SevenNet-l3i5+D3(BJ) (machine-learned potential) gives BaSrTe2O6 in Pm a mean atomic volume of 17.5 Å^3/atom.